DFT results

Within DFT (PBEsol), Zr₂V₃Ru(10-10) [P6₃/mmc] (13.6 Å thick layer) is found to have a vacuum work function of 3.69 eV.

Within HSE06 hybrid DFT, Hf₄VN₄(110) [I4/m] (19.5 Å thick layer) is found to have a vacuum work function of 2.73 eV.

CaPtAl(100) [P4/nmm] (8.4 Å thick layer) was studied in AM05, where its vacuum work function equals 2.91 eV.

Within r²SCAN-L, the (100) surface of In3GaAs2Sb2 [C2/m] (20.1 Å film) is found to have a vacuum work function of 4.22 eV.

Ca₂RhZn₃(10-10) [P6₃/mmc] (4.6 Å thick layer) was studied in DFT-LDA, where its vacuum work function equals 1.75 eV.

F(S) (next to 2 Hf and 1 Zr) in a sheet of HfZrS₂Se₂ (substituted fraction x = 1/12) was studied in r2SCAN meta-GGA (remark: doubtful), where its vacuum work function equals 4.95 eV.

The (100) surface of PtBi2 [Pnnm] (11.2 Å film) was studied in HSE06 hybrid DFT, where its vacuum work function equals 4.37 eV.

Within MGGAC, the (001) surface of Ba4AgGe [C2/c] (12.3 Å film) is found to have a vacuum work function of 2.28 eV.

A (10-11) thin film of AlP₃ (~10 Å thick, outermost Al replaced by Ga) was studied in DFT-LDA (remark: doubtful), where its vacuum work function equals 4.79 eV.

The (11-20) surface of CoNi3Cu2 [P3m1] (6.2 Å film) was studied in DFT (PBEsol), where its vacuum work function equals 4.61 eV.

Within DFT (PBEsol), a (001) film of Pd8Al (about 8 Å thick) is found to have a vacuum work function of 5.08 eV.

CrIrNi(010) [P2₁/m] (6.2 Å thick layer) was studied in r2SCAN meta-GGA, where its vacuum work function equals 5.26 eV.

Within r²SCAN+D3(BJ), the (10-10) surface of Li4BaBi2 [R-3m] (4.2 Å film) (remark: doubtful: the cells may differ in a second way, such as a distortion that only some of them made, so their differences needn't come from the stated change) is found to have a vacuum work function of 2.45 eV.

A (110) thin film of Ti₄AgZn (~8 Å thick, outermost Ag replaced by Li) was studied in r2SCAN meta-GGA (remark: doubtful: the cells may be in different spin or electronic states, so their differences needn't come from the stated change), where its vacuum work function equals 3.86 eV.

Within r2SCAN meta-GGA, the (11-20) surface of Mg4IrPtAl2 [P-6m2] (6.5 Å film) is found to have a vacuum work function of 4.06 eV.

ScRhPtZn(110) [F-43m] (4.4 Å thick layer) was studied in DFT-LDA, where its vacuum work function equals 4.04 eV.

The (11-20) surface of Ti3Pt2NiSi3 [P3m1] (6.1 Å film) was studied in r2SCAN meta-GGA, where its vacuum work function equals 4.20 eV.

Within r²SCAN+rVV10, Mn₂AlSi(100) [I4/mmm] (5.6 Å thick layer) is found to have a vacuum work function of 4.42 eV.

Heusler ZrNi₂In(110) [Fm-3m] (8.8 Å thick layer) was studied in vdW-DF-C09, where its vacuum work function equals 3.79 eV.

Within DFT (PBEsol), LaYBC₂(100) [I4mm] (9.4 Å thick layer) (remark: doubtful: the cell's symmetry or starting geometry may have kept it from a lower structure) is found to have a vacuum work function of 3.61 eV.

SrLa₄Se₅(110) [I4/mmm] (12.1 Å thick layer) was studied in vdW-DF3-opt1, where its vacuum work function equals 2.65 eV.

The (100) surface of La5IrGa2 [Pbam] (11.9 Å film) was studied in HSE06 hybrid DFT, where its vacuum work function equals 2.46 eV.

The (11-20) surface of CaPdAgZn [R3m] (8.8 Å film) was studied in r²SCAN+SOC, where its vacuum work function equals 3.79 eV.

Within DFT (PBEsol), the (110) surface of CoPtNi2Al4 [P4mm] (8.1 Å film) is found to have a vacuum work function of 4.90 eV.

BaAuIn₃(100) [I4mm] (9.5 Å thick layer) was studied in r²SCAN+D3(BJ), where its vacuum work function equals 3.49 eV.

Nb₆MoCr(100) [I4/mmm] (11.3 Å thick layer) was studied in HSE06 hybrid DFT (remark: doubtful: the cells may be in different spin or electronic states, so their differences needn't come from the stated change), where its vacuum work function equals 4.55 eV.

Within DFT (PBEsol), Ir₃Co(11-20) [R-3m] (8.0 Å thick layer) is found to have a vacuum work function of 4.87 eV.

Within HSE06 hybrid DFT, Y₃MnAl₃Ge₂(10-10) [P-62m] (6.0 Å thick layer) (remark: not the ground state; doubtful) is found to have a vacuum work function of 3.07 eV.

Within MS-B86bl, an ultrathin sheet of PtPdTe₃Se [P3m1] (1 monolayer) (remark: doubtful) is found to have a vacuum work function of 5.00 eV.

Within HISS, the (010) surface of Fe3Si4 [C2/m] (9.0 Å film) (remark: doubtful) is found to have a vacuum work function of 4.45 eV.

A (110) film of PdCd (about 11 Å thick, with Ag for the outermost Cd) was studied in r2SCAN meta-GGA, where its vacuum work function equals 4.68 eV.

Within r2SCAN meta-GGA, Sr₂AlO₄(001) [I4/mmm] (6.2 Å thick layer) is found to have a vacuum work function of 4.19 eV.